First-principles data

Crystal & Symmetry & Method & Remark & Formation energy referenced to the Cm phases of Si$_3$Ge$_2$Sn and Si$_3$C$_2$Sn [meV atom⁻¹] \\
\hline
Si3GeCSn & Cm & PET-OMat-S (machine-learned potential) & doubtful: the cell and its end members may not have kept one structure & 36.55 \\